DFT results

At the evGW0 from r²SCAN level, YAlSeS2 (Pnma) shows a smallest direct gap from eigenvalue self-consistent GW0 of 3.46 eV.
At the evGW0 from r²SCAN level, β-NaFeO2-type ZnGeN2 shows a smallest direct gap from eigenvalue self-consistent GW0 of 3.66 eV. In the lab, it shows a band gap of 3.3 eV (approximate value).
According to evGW0 from r²SCAN, Be2GeSiP4 (Pc) has a smallest direct gap from eigenvalue self-consistent GW0 of 2.16 eV.
According to evGW0 from r²SCAN, Al3Y3La3LiSe14 (P3) has a smallest direct gap from eigenvalue self-consistent GW0 of 3.69 eV.